First-principles data

formula	space group	theory	computed band-gap energy [eV]
ordered Ba0.5Sr0.5ZrO3	Cmmm	revPBE	3.20